We ran r2SCAN-L on CrIr3 (P63/mmc) and found that its density of states within about 0.4 eV of the Fermi level is 0.785 states/eV per atom, its spin polarisation near the Fermi level is 38.61 % and its largest spin moment on one atom is 1.482 μB.